Calculated properties

[r2SCAN+rVV10] a single Ta adatom at an A step (with a square microfacet) of Al(111) (remark: this method missed its lab check on metal adatoms; the adatom is metastable, as it's lower once it enters or rearranges the surface): Ead at the lower side of the step edge (isolated-atom reference, negative = stable) = -6.014 eV
[binary-encounter-Bethe (BEB) theory on Hartree-Fock orbitals with an ωB97M-V threshold] gaseous BO, name: boron monoxide (remark: this method missed its lab check): maximum total electron ionization cross section σ_max = 3.00 Å²
[ωB97X-D3(BJ)] gas-phase protolysis Pt(CH3)2(cod) + (CH3)2NNH2 → Pt(CH3N(CH3)NH)(CH3)(cod) + CH4, cod: 1,5-cyclooctadiene: distance between the newly bonded Pt and N atoms in the first product = 1.97 Å, Mayer bond order of the new Pt-N bond in the first product = 0.82, Hirshfeld charge of Pt in the first product = 0.41 e, interatomic distance R(H-C) of the newly created bond in the second product = 1.10 Å, BO_Mayer(H–C) of the new bond in product 2 = 1.00
[TASK] interstitial H near the interface of Al2O3 on Ge(001), 4.6 Å into the amorphous Al2O3 from interface 1, the upper (001) face of Ge against Al2O3, bonded to 1 O at charge +1, bonded to 2 Al at charge -1 (remark: one site in one model; shallow levels aren't counted; includes a wider rearrangement of the stack): single stable charge state over the full range of EF in the Ge gap = 1 e